Calculated properties

Compound, Space group, Case, Method, Result
In₂Ga₃AuSb₆, "P3m1, trigonal", -, DFT (LDA), D(E) averaged from about 0.4 eV below to about 0.4 eV above E_F 0.274 states/eV per atom
ordered WSe₀.₅Te₁.₅, "Pm, monoclinic", uniaxially strained by +1.5% along [010], rev-vdW-DF2, "D(E) averaged from about 0.4 eV below to about 0.4 eV above E_F 0.270 states/eV per atom; ΔE vs. the undeformed cell 1.906 meV atom⁻¹; uniaxial stress (+ tensile, − compressive) 1.571 GPa"
Nb₂FeCo₃, "P6₃/mmc, hexagonal", -, WC, D(E) averaged from about 0.4 eV below to about 0.4 eV above E_F 1.410 states/eV per atom; spin polarization ratio near the Fermi energy -2.33 %; largest atomic spin magnetic moment 1.996 μ_B
CuTi4AlSe8, F-43m, -, DFT-PBE, D(E) averaged from about 0.4 eV below to about 0.4 eV above E_F 0.599 states/eV per atom; spin polarization ratio near the Fermi energy 37.49 %; largest atomic spin magnetic moment 0.498 μ_B